DFT results

Pd5Au2Te [I4/mmm], (100) surface, 6.1 Å film
functional: r²SCAN
specific surface energy: 1.2 J m⁻²

Rb4OBr2 [I4/mmm], (100) surface, 8.1 Å film
functional: optPBE-vdW
specific surface energy: 0.2 J m⁻²

LuAgSn [P63mc], (10-10) surface, 8.0 Å film
functional: r²SCAN
specific surface energy: 1.3 J m⁻²

Hf4VN4 [I4/m], (110) surface, 19.5 Å film
functional: r2SCAN+SOC
remark: doubtful: it includes the strain energy of another functional's geometry
specific surface energy: 2.9 J m⁻²

melilite-type Y2Be2SiO7(100) slab, slab thickness = 7.3 Å
functional: r²SCAN
specific surface energy: 1.4 J m⁻²

Pd3Au [I4/mmm], (100) surface, 9.8 Å film
functional: EAM (force field)
specific surface energy: 1.5 J m⁻²

AgTeSe4(110) slab [P2/c, No. 13], slab thickness = 7.9 Å
functional: HISS
remark: doubtful: it includes the strain energy of another functional's geometry
specific surface energy: 0.0 J m⁻²

cobalt digermanide (CoGe2) [C2/m, No. 12], (100)-oriented surface, slab thickness = 7.2 Å
functional: DFT-LDA
remark: doubtful: it includes the strain energy of another functional's geometry
specific surface energy: 1.4 J m⁻²